## HgHo$_3$ (Pnma)
DFT (PBE) results
theoretical density: 9.96 g/cm3
ΔE vs. competing phases: 28 meV per atom
DOS at E$_F$: 1.04 per eV per atom

## CdAs$_4$ (P2$_1$/c)
r2SCAN meta-GGA results
volume per atom: 24.6 Å3/atom

## Ni3Ga (Pm-3m)
r2SCAN meta-GGA results
theoretical density: 9.21 g/cm3
ΔE vs. competing phases: -30 meV per atom
cohesion energy: 4.48 eV per atom
DOS at E$_F$: 0.52 per eV per atom

## Cu$_{14}$Pt$_3$Y$_2$ (R32)
r2SCAN meta-GGA results
magnetic moment per atom: 0.00 μ_B/atom

## PtCs$_2$As$_4$ (P4$_2$/mmc)
r2SCAN meta-GGA results
magnetic moment per atom: 0.00 μ_B/atom

## Ni$_3$Li (P6$_3$/mmc)
r2SCAN meta-GGA results
magnetic moment per atom: 0.45 μ_B/atom

## Na$_4$OI$_2$ (I4/mmm)
r2SCAN meta-GGA results
shear modulus of elasticity: 14 GPa
elastic modulus (E): 36 GPa

## CuPbO$_2$ (Imma)
r²SCAN+rVV10 results
theoretical density: 9.02 g/cm3
cohesion energy: 4.25 eV per atom

## CrWO3F3 (P1)
r²SCAN+U results
volume per atom: 13.0 Å3/atom

## ZnNi$_3$C (Pm-3m)
r2SCAN meta-GGA results
volume per atom: 10.4 Å3/atom

## CeSnPN (R-3m)
r²SCAN+rVV10 results
heat of formation: -1.06 eV per atom

## cubic BiLi$_3$
HISS results
HISS-predicted energy gap: 1.00 eV
calculated difference between the lowest direct and fundamental band gaps (E$_{dir}$ − E$_g$) in HISS: 0.94 eV
measured: band gap = 0.7 eV (thermal gap)